Calculations on the reaction O-H* + HfCl4 → O-HfCl3* + HCl at a full inhibitor layer of 1,2-ethanedithiol (bound by ethanedithiol + OH* → C2H5S2* + H2O; 3.3 per nm²), less one molecule per cell, on amorphous HfO2 surface with an OH density of 6.7 nm⁻² (A = 1.19 nm² per cell) with r²SCAN+rVV10 (remark: not checked against measurements; one patch of a glass that a learned potential made) yield a ΔE_rxn (separated reactants → separated products) of -0.53 eV.